Simulation summary

Formula, Space group, Case, Theory, Result
HfS8Sn3, Pm, "In substituting for Sn (In_Sn) (site 2 of 3), 1/6 substitution", HSE06+D3(BJ), calculated max. energy gap near EF 1.286 eV; calculated occupied-unoccupied gap 0.000 eV
BrNaO2S, P21/m, "neutral S-on-Br antisite (S_Br), 30-atom supercell", DFT-HSE06, calculated occupied-unoccupied gap 1.902 eV; total spin moment ms of the cell 1 Bohr magnetons; maximum site-projected spin moment 0.163 Bohr magnetons
Au3LaPt, Imm2, -, PET-MAD-S 1.6 (machine-learned potential), formation energy -0.61 eV/atom
ordered Ta0.5Nb0.5Mo5, C2/m, -, DFT-r2SCAN, formation energy -0.07 eV/atom
avogadrite (BF4K), Pnma, "(100)-oriented surface, d_slab = 4.3 Å", PET-MAD-S 1.6+D3(BJ) (machine-learned potential), surface energy γ 0.27 J m-2
Cr5V4, I4/mmm, "(110)-oriented surface, d_slab = 6.1 Å", HISS, work function 4.95 eV
HfSiTa, I4/mmm, "(001)-oriented surface, d_slab = 14.5 Å", DFT-HSE06, DOS within ~0.2 eV of EF 0.361 states/eV per atom
Mg5TiIr6, Immm, "(001) surface, 6.5 Å film", DFT-r2SCAN, work function 4.37 eV
IrV3Zr2, P63/mmc, "neutral vacancy on the Zr sublattice (v_Zr), 36-atom simulation cell, with respect to the elemental phases", r²SCAN+D3(BJ), E_form 5.30 eV
CsGdS2, R-3m, "Ba substituting for Cs (Ba_Cs), 1/7 substitution", DFT-HSE06, calculated max. energy gap near EF 2.586 eV; calculated occupied-unoccupied gap 0.000 eV
Cl6K2NaSb, R3, "neutral vacancy on the K sublattice (V_K) (site 1 of 2), 30-atom supercell", DFT-HSE06, mean outward relaxation of the nearest neighbours around the defect 0.096 Å; max. displacement of host atoms 0.241 Å
La3O6Y, R-3, "Ti substituting for Y (Ti_Y) (site 1 of 2), 1/4 substitution", r²SCAN+rVV10, total spin moment ms of the cell 1 Bohr magnetons; maximum site-projected spin moment 0.654 Bohr magnetons
InMg2Ni3, P63/mmc, "(10-10)-oriented surface, d_slab = 8.8 Å", HSE12s, work function 3.78 eV
C4MoTa2W, P3m1, "(11-20)-oriented surface, d_slab = 7.4 Å", r²SCAN+SOC, DOS within ~0.2 eV of EF 0.501 states/eV per atom
In3GaN4, P3m1, "C substituting for N (site 2 of 4), 1 in 16", DFT-PBEsol, calculated occupied-unoccupied gap 0.000 eV
IrPdSi2, Pmc21, -, DFT-PBEsol, formation energy -0.71 eV/atom